We ran r²SCAN on interstitial Ni in c-BAs (neutral) (remark: rough, as an atom is too loosely held to be harmonic) and found that its stretching force constant between Ni and B (the 4 nearest B) is 3.7 eV/Å² and its stretching force constant between Ni and As (the 6 nearest As) is 2.6 eV/Å².

When interstitial Ni in BN (F-43m) (charge +2, 2 unpaired electrons) is calculated with r²SCAN (remark: rough, as a distortion around the defect is nearly unstable), the stretching force constant between Ni and B (the 4 nearest B) is 19.2 eV/Å² and the stretching force constant between Ni and N (the 6 nearest N) is 13.7 eV/Å².